rVV10 gives MgMn2O8 [P-3m1] (remark: doubtful) a harmonic average of the effective mass of holes over crystal directions of 2.520 m_e. LDA gives AlTlBiAsTe4 [P2/m] a polycrystalline shear wave velocity of 1.942 km/s and a Debye temperature (elastic) of 209.0 K.